First-principles data

When the (001) monoclinic Nb<sub>6</sub>Ta<sub>2</sub>Ti surface (#12) (20.1 Å thick film) is calculated with DFT-HSE06, the density of states within about 0.2 eV of the Fermi level is 1.074 states/eV per atom.
When hexagonal CuCo<sub>3</sub> (#187) is calculated with DFT (LDA), the density of states within about 0.4 eV of the Fermi level is 1.056 states/eV per atom, the spin polarisation near the Fermi level is -48.43 % and the largest spin moment on one atom is 1.604 μB.
We ran HISS on the (100) orthorhombic ordered Ga<sub>0.2</sub>Al<sub>0.8</sub>P<sub>0.2</sub>Sb<sub>0.8</sub> surface (#44) (4.3 Å thick film) (remark: doubtful: it includes the strain energy of another functional's geometry) and found that its surface energy is 0.5 J/m².
When Fe substituting for Pd (site 1 of 3) in Pd3CuSe6 (R3) (1 in 12) is calculated with DFT-r2SCAN (remark: doubtful), the substitution energy is 0.6 eV.
When the (100) tetragonal V<sub>2</sub>ZrCaO<sub>8</sub> surface (#119) (10.5 Å thick film) is calculated with r²SCAN+D3(BJ)-ATM, the ionization potential is 7.7 eV.
We ran OFR2 on Gd substituting for Ta (site 1 of 2) in 4Hb-TaS2 (P63/mmc) (1 in 12) and found that its density of states within about 0.4 eV of the Fermi level is 0.511 states/eV per atom, its spin polarisation near the Fermi level is -5.03 %, its net spin moment of the cell is 9 μB and its largest spin moment on one atom is 6.645 μB.
We ran DFT-PBEsol on the neutral Pd self-interstitial in orthorhombic Pd<sub>2</sub>O<sub>3</sub> (#65) (30-atom simulation cell) (remark: doubtful: the cells may differ in a second way, such as a distortion that only some of them made, so their differences needn't come from the stated change) and found that its density of states within about 0.4 eV of the Fermi level is 0.396 states/eV per atom.
We ran DFT-r2SCAN on tetragonal ordered Cs<sub>0.2</sub>Rb<sub>0.8</sub>Br (#139) and found that its formation energy is -2.1 eV per atom.
When monoclinic ordered Y<sub>2</sub>HfAs<sub>0.5</sub>P<sub>2.5</sub> (#12) is calculated with DFT-PBEsol, the formation energy is -1.5 eV per atom.
When tetragonal Pd<sub>3</sub>Pt<sub>12</sub>Ru (#123) is calculated with DFT-r2SCAN, the density of states within about 0.4 eV of the Fermi level is 1.427 states/eV per atom.
When a Ta substitutional on Zr (site 3 of 4) in tetragonal Zr<sub>4</sub>HfC<sub>2</sub>N<sub>3</sub> (#107) (1/20 substitution) is calculated with DFT-r2SCAN, the substitution energy is 0.7 eV.
We ran HISS on a sheet of orthorhombic PdPS (#60) (N = 2 layers) and found that its electron affinity is 4.1 eV.
We ran PET-MAD-S 1.6 (machine-learned potential) on the (110) tetragonal Al<sub>2</sub>YLa surface (#123) (5.2 Å thick film) and found that its surface energy is 1.0 J/m².
We ran r²SCAN+rVV10 on the (11-20) rhombohedral OsBaF<sub>6</sub> surface (#166) (7.5 Å thick film) and found that its ionization potential is 5.5 eV.
We ran DFT-r2SCAN on a Cl substitutional on O (site 5 of 7) in monoclinic Ti<sub>3</sub>LaO<sub>7</sub> (#11) (1/28 substitution) (remark: doubtful: a missing or small moment may come from starting with too little spin, or none) and found that its density of states within about 0.4 eV of the Fermi level is 0.392 states/eV per atom.
We ran DFT-PBEsol on an In substitutional on Sn in hexagonal SnZnY (#194) (1/12 substitution) (remark: doubtful) and found that its substitution energy is 0.4 eV.